DFT results

r2SCAN on HSE06 geometries predicts that the Si-O pair (Si_{Hf}–O_{i}) in ferroelectric orthorhombic hafnia (spin-1/2 center with charge -1 and roughly C1 symmetry) (remark: this charge is never the stable one; the electron may be partly the host's own) has a spin population summed over all Hf atoms of -0.02 electrons, a spin population summed over all O atoms of 1.02 electrons and a spin population summed over all Si atoms of 0.00 electrons.
HSE06 predicts that Sc on Hf's site next to a vacancy of O in HfZrO4 [Pc] (polar orthorhombic phase, Hf and Zr in alternate (001) planes, charge 0, spin 1/2, on the O site with 2 Hf and 1 Zr at a mean 2.11 Å, about C1 symmetry) has a spin population summed over all Hf atoms of 0.17 electrons, a spin population summed over all O atoms of 0.35 electrons, a spin population summed over all Sc atoms of 0.20 electrons and a spin population summed over all Zr atoms of 0.28 electrons.